Calculated properties

Within PBEsol, HfO2: monoclinic HfO2 with 1 Cu, 1 F and 1 H added, and 1 O removed, in charge state +1, structure 50a4e9 is found to have an energy relative to the starting structure of -1.76 eV.
Si: the Si(001) surface with 1 F added and 3 Si removed, structure 594d74 was studied in PBEsol, where its energy relative to the starting structure equals -0.50 eV.
SiO2: α-quartz with 1 O, 1 P and 3 H added, and 1 Si removed, in charge state +1, structure 0d1556 was studied in PBEsol, where its energy relative to the starting structure equals -1.26 eV.